Calculated properties

Compound & Case & Method & Remark & ε(0/-1) − E$_{VBM}$, Si [eV] \\
\hline
SiO2 on Si(111) & Si dangling bond (backed by three Si, a centre of the Pb family) near the interface, 0.8 Å into the Si from interface 2 & TASK & one site in one model; the same calculation in HSE06 failed its lab check & 0.65 \\